compound & space group & system & functional & result \\
\hline
RhCu4Al5 & - & (110) film, ≈9-Å-thick layer, film plane {310} in the underlying cubic frame & WC & mean density of states in a window of roughly ±0.2 eV centred on E_F 0.335 states/eV per atom \\
Ir2Si & Pnma & (010) surface, 4.0 Å film & r2SCAN+SOC & mean density of states in a window of roughly ±0.2 eV centred on E_F 0.954 states/eV per atom \\
La2IrPd & #225 & (110) face, t_film = 5.0 Å & HSE06 hybrid DFT & mean density of states in a window of roughly ±0.2 eV centred on E_F 0.491 states/eV per atom \\
BaZn & #221 & (110) face, t_film = 11.3 Å & r2SCAN meta-GGA & mean density of states in a window of roughly ±0.2 eV centred on E_F 0.878 states/eV per atom \\
Hf2GaC & #194 & (11-20) face, t_film = 8.1 Å & DFT (PBEsol) & mean density of states in a window of roughly ±0.2 eV centred on E_F 0.711 states/eV per atom \\
Mg2Ga2Al3 & C2/m & (100) surface, 9.4 Å film & HSE06 hybrid DFT & mean density of states in a window of roughly ±0.2 eV centred on E_F 0.209 states/eV per atom \\
Sc2C & #164 & (10-10) face, t_film = 14.2 Å & DFT (PBEsol) & mean density of states in a window of roughly ±0.2 eV centred on E_F 0.979 states/eV per atom \\
MgSc4Zr & #123 & - & DFT (PBEsol) & mean density of states in a window of roughly ±0.2 eV centred on E_F 1.456 states/eV per atom; G_VRH 31.65 GPa; Hill-averaged Young's modulus 80.61 GPa; C11 109.3 GPa; C12 18.56 GPa; C13 49.42 GPa \\
Hf3VS2Se6 & #8 & sheet, 1 layer thick & DFT-LDA & mean density of states in a window of roughly ±0.2 eV centred on E_F 0.440 states/eV per atom; spin polarisation near the Fermi level 88.85 %; maximum atom-resolved spin moment 1.116 μ_B \\
MgTaNi2 & #123 & (110) face, t_film = 8.7 Å & r2SCAN meta-GGA & mean density of states in a window of roughly ±0.2 eV centred on E_F 0.530 states/eV per atom \\
Au5Cu3 & #123 & (110) face, t_film = 10.0 Å & DFT (PBEsol) & mean density of states in a window of roughly ±0.2 eV centred on E_F 0.280 states/eV per atom \\
TaNbMoP3 & Cm & (010) surface, 9.8 Å film & HSE06 hybrid DFT & mean density of states in a window of roughly ±0.2 eV centred on E_F 0.414 states/eV per atom \\